First-principles data

r2SCAN+rVV10 run on cubic Co₂MnSi(110)/cubic SiC₂N₄(110) interface finished: shortest interatomic distance across the interface = 1.93 Å, interfacial dipole energy = 0.63 eV
r2SCAN+rVV10 run on hexagonal LaCu₂(101̄0)/cubic TiPtGe(110) interface finished: shortest interatomic distance across the interface = 2.41 Å, interfacial dipole energy = -0.14 eV
r2SCAN+rVV10 run on cubic cobalt aluminide (100)/monoclinic zirconium trisulfide (001) interface finished: shortest interatomic distance across the interface = 2.12 Å, interfacial dipole energy = -0.52 eV
r2SCAN+rVV10 run on CrB-type tantalum monoboride (010)/orthorhombic perovskite barium titanate (100) interface finished: shortest interatomic distance across the interface = 2.01 Å, interfacial dipole energy = 0.28 eV
r2SCAN+rVV10 run on hexagonal yttrium diboride (101̄0)/hexagonal InGaO₃(0001) interface finished: shortest interatomic distance across the interface = 1.29 Å, interfacial dipole energy = 0.18 eV
r2SCAN+rVV10 run on P213 CoSi(110) on P21/c As2Se3(010) finished: shortest interatomic distance across the interface = 2.28 Å, interfacial dipole energy = -0.21 eV
r2SCAN+rVV10 run on Pm-3m ScPt(110) on Fd-3m ZnGa2O4(110) finished: shortest interatomic distance across the interface = 1.93 Å, interfacial dipole energy = -1.36 eV
r2SCAN+rVV10 run on body-centered cubic tantalum(100)/orthorhombic GeAsSe(001) interface finished: shortest interatomic distance across the interface = 2.54 Å, interfacial dipole energy = -0.84 eV
r2SCAN+rVV10 run on tetragonal tin(100)/orthorhombic perovskite yttrium scandate (001) interface finished: shortest interatomic distance across the interface = 2.20 Å, interfacial dipole energy = 0.78 eV
r2SCAN+rVV10 run on cubic manganese selenide (100)/cubic carbon(100) interface finished: shortest interatomic distance across the interface = 1.99 Å
r2SCAN+rVV10 run on Fm-3m Cu(100) on I-42m Cu2ZnGeS4(001) finished: shortest interatomic distance across the interface = 2.37 Å, interfacial dipole energy = 0.36 eV
r2SCAN+rVV10 run on P63/mmc Tb(0001) on F-43m AlSb(110) finished: shortest interatomic distance across the interface = 2.95 Å, interfacial dipole energy = -0.87 eV